According to r2SCAN meta-GGA, the V_O defect in IGZO (space group P2/m, #10) (row-ordered Ga/Zn, charge state 0, at the O site coordinated by 2 Ga (1.88–2.15 Å) and 2 Zn (1.97 Å)) (remark: such values missed their lab check) has an initial-state ΔBE(O 1s) vs. defect-free crystal (single atom at r = 3.3 Å from defect center) of -0.09 eV, an initial-state ΔBE(O 1s) vs. defect-free crystal (single atom at r = 3.4 Å from defect center) of -0.09 eV and an initial-state ΔBE(O 1s) vs. defect-free crystal (single atom at r = 4.3 Å from defect center) of 0.28 eV.

According to r2SCAN meta-GGA, H_i–H_i in zinc(II) oxide (charge state 0) (remark: such values missed their lab check) has an initial-state O 1s core-level binding-energy shift relative to the perfect crystal, averaged over 3 atoms 2.3 Å from the defect center of -0.08 eV and an initial-state O 1s core-level binding-energy shift relative to the perfect crystal, averaged over 3 atoms 2.4 Å from the defect center of -0.12 eV.

According to r2SCAN meta-GGA, Zr_Si–F_O in quartz (silicon dioxide) (space group P3_221, #154) (charge state +1) (remark: such values missed their lab check) has an initial-state chemical shift of the oxygen 1s binding energy, referenced to the perfect lattice, for the atom with the higher value of 2 distinct kinds lying 4.2 Å from the centre of the defect of 0.57 eV, an initial-state ΔBE(Si 2p) vs. defect-free crystal (single atom at r = 4.5 Å from defect center) of 1.62 eV, an initial-state ΔBE(Si 2p) vs. defect-free crystal (single atom at r = 4.6 Å from defect center) of 1.16 eV, an initial-state ΔBE(Si 2p) vs. defect-free crystal (single atom at r = 4.7 Å from defect center) of 1.18 eV, an initial-state ΔBE(O 1s) vs. defect-free crystal (single atom at r = 4.8 Å from defect center) of 1.12 eV and an initial-state ΔBE(O 1s) vs. defect-free crystal (single atom at r = 6.0 Å from defect center) of 1.25 eV.

At the r2SCAN meta-GGA level, the N_O defect in bixbyite indium sesquioxide (space group Ia-3, #206) (charge state -1) (remark: such values missed their lab check) shows an initial-state O 1s core-level binding-energy shift relative to the perfect crystal, averaged over 4 atoms 2.9 Å from the defect center of -0.61 eV, an initial-state ΔBE(O 1s) vs. defect-free crystal (single atom at r = 3.0 Å from defect center) of -0.44 eV, an initial-state O 1s core-level binding-energy shift relative to the perfect crystal, averaged over 2 atoms 3.3 Å from the defect center of -0.41 eV, an initial-state O 1s core-level binding-energy shift relative to the perfect crystal, averaged over 2 atoms 3.4 Å from the defect center of -0.40 eV and an initial-state O 1s core-level binding-energy shift relative to the perfect crystal, averaged over 2 atoms 3.6 Å from the defect center of -0.36 eV.

At the r2SCAN meta-GGA level, N_O–Cl_O in β-gallia (space group C2/m, #12) (defect charge 0, O sites with CN = 3 (host O–Ga 1.84–1.94 Å) and CN = 4 (host O–Ga 1.87–2.07 Å)) (remark: such values missed their lab check) shows an initial-state O 1s core-level binding-energy shift relative to the perfect crystal, averaged over 2 atoms 2.4 Å from the defect center of -0.32 eV, an initial-state O 1s core-level binding-energy shift relative to the perfect crystal, averaged over 2 atoms 2.7 Å from the defect center of 0.01 eV, an initial-state ΔEB(O 1s) w.r.t. perfect crystal (avg. of 2 atoms at r = 3.8 Å from defect center, lower-valued of 2 site types at this r) of -0.15 eV, an oxygen 1s initial-state chemical shift in binding energy, referenced to the perfect lattice and averaged over the 2 atoms in the higher-valued of 2 distinct sets lying 3.8 Å from the centre of the defect of -0.08 eV, an initial-state O 1s core-level binding-energy shift relative to the perfect crystal, averaged over 2 atoms 3.9 Å from the defect center of 0.29 eV and an initial-state ΔBE(O 1s) vs. defect-free crystal (single atom at r = 4.4 Å from defect center) of 0.22 eV.

According to r2SCAN meta-GGA, the B_Mg defect in magnesia (charge state -1) (remark: such values missed their lab check) has an initial-state ΔBE(O 1s) vs. defect-free crystal (single atom at r = 1.4 Å from defect center) of 1.89 eV, an initial-state O 1s core-level binding-energy shift relative to the perfect crystal, averaged over 4 atoms 2.4 Å from the defect center of -1.08 eV, an initial-state ΔBE(O 1s) vs. defect-free crystal (single atom at r = 3.0 Å from defect center) of -1.37 eV and an initial-state ΔBE(O 1s) vs. defect-free crystal (single atom at r = 3.3 Å from defect center) of -0.19 eV.

At the r2SCAN meta-GGA level, F on O's site next to F on O's site in monoclinic HfO2 (space group P21/c) (charge -2, on the O site with 3 Hf at 2.04 to 2.14 Å) (remark: such values missed their lab check) shows an initial-state ΔBE(O 1s) vs. defect-free crystal (single atom at r = 2.3 Å from defect center) of -0.12 eV, an initial-state ΔBE(O 1s) vs. defect-free crystal (single atom at r = 2.4 Å from defect center) of -0.40 eV, an initial-state ΔBE(O 1s) vs. defect-free crystal (single atom at r = 2.7 Å from defect center) of -0.43 eV, an initial-state ΔBE(O 1s) vs. defect-free crystal (single atom at r = 2.9 Å from defect center) of -0.26 eV, an initial-state ΔBE(O 1s) vs. defect-free crystal (single atom at r = 3.2 Å from defect center) of -0.32 eV and an initial-state ΔBE(O 1s) vs. defect-free crystal (single atom at r = 3.4 Å from defect center) of -0.66 eV.

At the r2SCAN meta-GGA level, H_i–Ga_Hf in HZO (space group Pc, #7) (ferroelectric orthorhombic phase with alternating (001) planes of Hf and Zr, q = 0) (remark: such values missed their lab check) shows an initial-state ΔEB(O 1s) w.r.t. perfect crystal (avg. of 2 atoms at r = 3.0 Å from defect center, lower-valued of 2 site types at this r) of 0.01 eV, an initial-state chemical shift of the oxygen 1s binding energy, referenced to the perfect lattice, for the atom with the higher value of 2 distinct kinds lying 3.0 Å from the centre of the defect of 0.07 eV, an initial-state ΔBE(O 1s) vs. defect-free crystal (single atom at r = 3.6 Å from defect center) of 0.00 eV, an initial-state ΔBE(O 1s) vs. defect-free crystal (single atom at r = 3.8 Å from defect center) of 0.18 eV and an initial-state ΔBE(O 1s) vs. defect-free crystal (single atom at r = 5.1 Å from defect center) of 0.14 eV.

At the r2SCAN meta-GGA level, H_i–H_i in α-aluminium oxide (space group R-3c, #167) (charge state +2) (remark: such values missed their lab check) shows an initial-state ΔBE(O 1s) vs. defect-free crystal (single atom at r = 1.5 Å from defect center) of 1.34 eV, an initial-state ΔBE(O 1s) vs. defect-free crystal (single atom at r = 1.9 Å from defect center) of 1.20 eV, an initial-state ΔBE(O 1s) vs. defect-free crystal (single atom at r = 2.0 Å from defect center) of 2.18 eV, an initial-state O 1s core-level binding-energy shift relative to the perfect crystal (single atom 2.1 Å from the defect center, lower value of the 2 inequivalent sites at that distance) of 0.90 eV, an initial-state chemical shift of the oxygen 1s binding energy, referenced to the perfect lattice, for the atom with the higher value of 2 distinct kinds lying 2.1 Å from the centre of the defect of 2.09 eV and an initial-state ΔBE(O 1s) vs. defect-free crystal (single atom at r = 2.4 Å from defect center) of -0.35 eV.

At the r2SCAN meta-GGA level, the Sn_Zr defect in monoclinic zirconium oxide (charge state -2) (remark: such values missed their lab check) shows an initial-state ΔBE(O 1s) vs. defect-free crystal (single atom at r = 2.1 Å from defect center) of -0.41 eV, an initial-state ΔBE(O 1s) vs. defect-free crystal (single atom at r = 2.2 Å from defect center) of -0.57 eV, an initial-state ΔBE(O 1s) vs. defect-free crystal (single atom at r = 2.3 Å from defect center) of -0.43 eV, an initial-state ΔEB(O 1s) w.r.t. perfect crystal (avg. of 2 atoms at r = 2.5 Å from defect center, lower-valued of 2 site types at this r) of -0.68 eV, an initial-state chemical shift of the oxygen 1s binding energy, referenced to the perfect lattice, for the atom with the higher value of 2 distinct kinds lying 2.5 Å from the centre of the defect of -0.51 eV and an initial-state ΔBE(O 1s) vs. defect-free crystal (single atom at r = 2.6 Å from defect center) of -0.74 eV.

At the r2SCAN meta-GGA level, Sc on Sn's site in rutile SnO2 (space group P42/mnm) (charge -1) (remark: such values missed their lab check) shows an initial-state ΔEB(O 1s) w.r.t. perfect crystal (avg. of 4 atoms at r = 2.1 Å from defect center, lower-valued of 2 site types at this r) of -0.93 eV, an oxygen 1s initial-state chemical shift in binding energy, referenced to the perfect lattice and averaged over the 2 atoms in the higher-valued of 2 distinct sets lying 2.1 Å from the centre of the defect of -0.85 eV and an initial-state O 1s core-level binding-energy shift relative to the perfect crystal, averaged over 4 atoms 3.6 Å from the defect center of -0.33 eV.

At the r2SCAN meta-GGA level, Hf on Ti's site in rutile TiO2 (space group P42/mnm) (charge 0) (remark: such values missed their lab check) shows an initial-state O 1s core-level binding-energy shift relative to the perfect crystal, averaged over 2 atoms 2.0 Å from the defect center of -0.10 eV, an initial-state O 1s core-level binding-energy shift relative to the perfect crystal, averaged over 4 atoms 2.1 Å from the defect center of -0.15 eV, an initial-state O 1s core-level binding-energy shift relative to the perfect crystal, averaged over 4 atoms 3.5 Å from the defect center of -0.03 eV and an initial-state O 1s core-level binding-energy shift relative to the perfect crystal, averaged over 3 atoms 3.6 Å from the defect center of -0.05 eV.

According to r2SCAN meta-GGA, the V_O defect in rhombohedral perovskite lanthanum aluminum oxide (charge state 0) (remark: such values missed their lab check) has an initial-state ΔEB(O 1s) w.r.t. perfect crystal (avg. of 7 atoms at r = 2.7 Å from defect center, lower-valued of 2 site types at this r) of 0.14 eV, an initial-state chemical shift of the oxygen 1s binding energy, referenced to the perfect lattice, for the atom with the higher value of 2 distinct kinds lying 2.7 Å from the centre of the defect of 0.17 eV and an initial-state O 1s core-level binding-energy shift relative to the perfect crystal, averaged over 2 atoms 3.6 Å from the defect center of -0.02 eV.

At the r2SCAN meta-GGA level, the Cl_O defect in cuprite (dicopper oxide) (charge state +1) (remark: such values missed their lab check) shows an initial-state ΔBE(O 1s) vs. defect-free crystal (single atom at r = 3.6 Å from defect center) of 0.54 eV.